Computed values

The reaction Sn-O-H* + SiCl4 → Sn-O-SiCl3* + HCl (next cycle's ligand exchange; following O-H* + SnCl4 → O-SnCl3* + HCl and then O-SnCl3* + H2O → O-SnCl2(OH)* + HCl and then O-SnCl2(OH)* + H2O → O-SnCl(OH)2* + HCl and then O-SnCl(OH)2* + H2O → O-Sn(OH)3* + HCl; the grafted Sn is bonded to one O and one OH of the surface) on low-cristobalite SiO2(101) carrying 4.9 single (Q³) SiOH groups per 100 Å² (cell area 1.63 nm²) was studied in r2SCAN+rVV10 (remark: the starting surface has a lower form), where its top of the slab's occupied states referenced to vacuum before the step equals -7.86 eV, its energy of the slab's lowest unoccupied state relative to the vacuum level before reaction equals -2.91 eV and its Δμz per cell at the TS relative to the surface before reaction (z along the outward normal) equals -0.34 e Å.